formula & system & functional & remark & W 4f7/2 core-level binding energy (CLBE, Fermi-level reference, aligned to one measured peak) [eV] & XPS chemical shift of W 4f7/2 from the substrate component [eV] \\
\hline
bare W(110) & surface W atom (bonded to H and 10 W; level with the adsorbate-free surface's top heavy atom; one of 2 alike) beside the adsorbed product of the step NH3 → NH2* + H* (NH3 dissociates at a bond to H), coverage 0.88 per nm² & PBEsol ΔSCF on r2SCAN+rVV10 geometries & its lab check passed, but had no case like this; the product may have lower forms & 31.19 & -0.21 \\